Calculated properties

According to PET-MAD-S 1.6 (machine-learned potential), Pd₄AsN₇ (R3) has a formation energy per atom of 0.38 eV/atom.
At the mTASK level, Se substituting for P in HgAsP (R3m) (1 in 16) shows a calculated maximum gap around the Fermi energy of 0.299 eV.
At the PBEsol level, a thin film exposing the (10-10) face of Ag₅Al (~9 Å thick ({11-20} of the parent hexagonal lattice)) shows a work function Φ of 4.42 eV.
According to HSE06, yttrium incorporated on the lanthanum sublattice in LaScB₂O₆ (R-3) (sublattice concentration 1/4) has a calculated maximum gap around the Fermi energy of 6.587 eV and a calculated HOMO-LUMO gap of 6.587 eV.
At the MS-PBEl level, Mg₂YPd₄Al (R-3m) shows a mean density of states in a window of roughly ±0.4 eV centred on E_F of 0.392 states/eV per atom.
At the vdW-DF-cx level, TiVN₂ (P4/mmm) shows a V/N of 9.0 Å³ per atom.
At the LDA level, a neutral Hf vacancy (site 1 of 4) in Hf4SSe3Te4 (Pm) (24-atom cell, from the pure elements) (remark: doubtful: it includes the strain energy of another functional's geometry) shows a defect formation enthalpy ΔH_f of 4.68 eV.
According to LDA, the (110) face of Ta₂VMo₃ (P4/mmm) (8.9 Å slab) has a mean density of states in a window of roughly ±0.2 eV centred on E_F of 0.900 states/eV per atom.